Calculated properties

crystal, space group, case, method, calculated band gap [eV]
δ-NbNi3, -, -, HSE06, 0.00
CaYLi2Pb2, P-3m1, -, HSE12s, 0.00
Mg3LiHg2, P4/mmm, -, PBEsol, 0.00
Zr4Nb5, P-3m1, on the lattice of Ta4Nb5, HSE06, 0.00